Simulation summary

Task: estimate the HSE06 result for a rhenium substitutional on aluminum in alpha-AlF3 in R-3c (remark: this charge state isn't settled).
Answer: distance from the Re atom to its nearest neighbour, F (charge +3) 1.80 Å, displacement of the Re atom from the lattice site (charge +3) 0.00 Å, distance from the Re atom to its nearest neighbour, F (charge +2) 1.87 Å, displacement of the Re atom from the lattice site (charge +2) 0.01 Å, distance from the Re atom to its nearest neighbour, F (charge +1) 1.93 Å and displacement of the Re atom from the lattice site (charge +1) 0.00 Å